Computed values

r²SCAN molecular dynamics run on Si(100)-(2×1), with one F on each dimer atom, one impact of a neutral 25 eV Kr atom, incident along the normal, aimed at a point 0.1 Å from the highest Si atom, on a line that passes 0.59 Å from F 1.5 Å above the top and 0.10 Å from Si at the top, slab at 0 K (remark: one trajectory, not a mean) finished: largest depth attained by Kr along the inward normal from the uppermost host atom (negative above it) = -0.06 angstrom, projectile–F distance of closest approach = 1.80 angstrom, projectile–Si distance of closest approach = 2.23 angstrom, peak recoil kinetic energy of any single Si atom in the slab = 4.36 eV, peak recoil kinetic energy of any single F atom in the slab = 10.74 eV